First-principles data

rev-vdW-DF2 predicts that CO2 adsorbed on Rh(211) precovered with 15.0 O per nm² (1.07 nm² cell) (remark: this method missed its lab check on clean surfaces; the surface itself rearranges; the search may have missed a lower arrangement of the layer; it binds differently on the clean surface) has a ΔE_ads relative to the clean surface (positive = weaker adsorption) of 0.46 eV.

transition-state theory on ωB97M-V//r2SCAN+rVV10 gives tetrakis(dimethylamido)hafnium adsorbed on a full inhibitor layer of aniline (bound by aniline + OH* → C6H6N* + H2O; 3.9 per nm²), less one molecule per cell, on amorphous Ta2O5 surface with an OH density of 4.7 nm⁻² (1.27 nm² surface unit cell) (remark: not checked against measurements; one patch of a glass that a learned potential made; the slab has a lower form; with estimated vibrations) an Arrhenius parameter Ea of molecular desorption at 250 °C of 0.77 eV, a log10 of the molecular desorption rate constant in s⁻¹ at 150 °C of 10.0, a log10 of the molecular desorption rate constant in s⁻¹ at 250 °C of 11.7 and a log10 of the molecular desorption rate constant in s⁻¹ at 350 °C of 12.9.

r2SCAN predicts that rock salt Al0.75Sc0.25N with Zn on 2.08% of the cation sites and Si on 2.08% of the cation sites (stress-free, one quasi-random Al34Sc12SiZnN48 cell) (remark: not checked against measurements) has an a of 4.177 Å.

scalar-relativistic MP2 predicts that a two-atom system of uncharged F and K in free space (b = 0 trajectory on the lowest electronic state found, as a function of relative translational energy) (remark: not checked against measurements) has a r_min at 1000 eV of 0.366 Å and a r_min at 3000 eV of 0.2243 Å.

HSE06 on r2SCAN geometries predicts that a Zn atom (bonded to 4 O at 1.91 to 2.15 Å) in amorphous indium zinc oxide with an atomic In:Zn ratio of 2:1 (quenched structure 1, no defects) (remark: such values missed their lab check; a learned potential made the glass) has a ⁶⁷Zn quadrupole coupling C_Q (eQV_zz/h) of 25.7 MHz.

harmonic transition-state theory on r2SCAN+rVV10//rev-vdW-DF2 gives the elementary step CCHCHCC(C)O* + * → CCHCHC* + CCO* on Ir(111) (remark: the same calculation in rev-vdW-DF2 missed its lab check on barriers) a log10 of the forward rate constant in s⁻¹ at 200 °C of 7.9, a log10 of the forward rate constant in s⁻¹ at 300 °C of 8.8, a log10 of the forward rate constant in s⁻¹ at 400 °C of 9.5 and a lg(k_rev/s⁻¹) at 300 °C, site-normalised, unit coverages of 1.9.

r2SCAN ΔSCF on r2SCAN+rVV10 geometries gives an N atom (bonded to H and 2 C, and to Ti of the surface) of intact adsorbed HNMe2 on clean C54 TiSi2(001) surface (adsorbate coverage of 0.64 per nm²) (remark: its lab check passed, but had no case like this; the thin slab distorts; the surface is metastable, as it has a lower form) a N 1s core-level binding energy (CLBE, Fermi-level reference, aligned to one measured peak) of 400.66 eV.

ωB97M-V//ωB97X-D3(BJ) gives the gas-phase dissociative electron attachment e⁻ + Al(NEt2)3 → Al(NEt2)2 + NEt2⁻ (remark: not checked against measurements) a thermodynamic threshold energy at 0 K of 3.43 eV.

RPBE on r2SCAN+rVV10 geometries gives one Ti atom on free-standing graphene bearing a double vacancy with 4 rim substitutions alternating between N and O (remark: the same calculation in r2SCAN+rVV10 missed its lab check) a binding energy at the most stable site, relative to the free atom (positive = bound) of 4.20 eV, an energy at the top of the pass-through barrier, relative to the atom far from the sheet of -3.67 eV, a lowest-energy-site energy with respect to an adatom on the pristine monolayer of -3.07 eV and an energy at the through-sheet saddle point with respect to an adatom on the defect-free sheet of -2.54 eV.

r2SCAN gives a Zn atom (bonded to 3 O at 1.90 to 1.94 Å) in In-Ga-Zn oxide (amorphous, 2:1:1 metal atomic ratio) (quenched structure 3, no defects) (remark: such values missed their lab check; a learned potential made the glass) a ⁶⁷Zn quadrupole coupling C_Q (eQV_zz/h) of 53.7 MHz and a quadrupole asymmetry parameter η of 0.04.

LAK on r2SCAN geometries gives a Zn atom (bonded to 5 O at 1.96 to 2.22 Å) in InGaZnO4 in a low-density amorphous state at 5.24 g/cm³ (quenched structure 3, no defects) (remark: such values missed their lab check; a learned potential made the glass) a ⁶⁷Zn quadrupole coupling C_Q (eQV_zz/h) of 24.3 MHz.

transition-state theory on rev-vdW-DF2//r2SCAN+rVV10 predicts that the reaction [S]* + MoCl5 → Cl* + [S]MoCl4* at a full inhibitor layer of benzenethiol (bound by PhSH → C6H5* + S* + ½ H2; 2.0 per nm²) on W(110) (clean surface) (A = 1.48 nm², P = 10 Pa) (remark: not checked against measurements; from a constrained structure, not a true saddle; with estimated vibrations) has a kB T² d ln k/dT for the reaction from the adsorbed state at 400 °C of 0.83 eV, a log10(k/s⁻¹) from the adsorbed state at 400 °C of 7.0, a base-10 logarithm of the reverse rate coefficient in s⁻¹ at 400 °C of 6.6 and a log10(r_fwd / s⁻¹) per site at 400 °C, reverse reaction neglected of 4.1.

scalar-relativistic r2SCAN predicts that a two-atom system of uncharged Ne and Ca in free space (lowest state identified, spin-unrestricted SCF) has a number of spin-up minus spin-down electrons with the atoms 0.125 Å apart of 0.00, a number of spin-up minus spin-down electrons with the atoms 0.15 Å apart of 0.00, a number of spin-up minus spin-down electrons with the atoms 0.2 Å apart of 0.00, a number of spin-up minus spin-down electrons with the atoms 0.25 Å apart of 0.00, a number of spin-up minus spin-down electrons with the atoms 0.3 Å apart of 0.00 and a number of spin-up minus spin-down electrons with the atoms 0.35 Å apart of 0.00.

r2SCAN+rVV10 predicts that Si2H6 adsorbed on Si(100) (2×1) reconstructed surface with every dimer atom capped by one H (1.18 nm² surface unit cell) has a nearest-neighbour distance from the molecule's Si to surface H of 2.81 Å.

ωB97X-D3(BJ) gives the gas-phase ligand exchange Ru(EtCp)(dmpd) + AlH3 → RuH(EtCp) + AlH2(dmpd) (dmpd: 2,4-dimethylpentadienyl) a molar reaction entropy ΔrS at T = 298 K and p = 1 bar of 70.9 J/(mol K) and a ΔZPVE from reactants to products of -3.0 kJ/mol.

r2SCAN+rVV10 gives the band of the Hf-O stretch of OH bonded to Hf (the 3rd highest in wavenumber of 3 such; 2 modes per cell) at the reacting site before the step Hf-O-H* + SiCl4 → Hf-O-SiCl3* + HCl (earlier: HfCl4 binds at O-H and loses Cl as HCl, then H2O replaces the grafted group's Cl with OH, releasing HCl (three times)) on (101)-oriented alpha-cristobalite SiO2 with 4.9 Q3 Si-OH surface sites per nm² (1.6 nm² supercell) an avg. bond length (stretching bonds) of 2.013 Å, a longitudinal Cartesian force constant between the bonded atoms of 15.4 eV/Å² and a contribution of the assigned motion to the band of 62 %.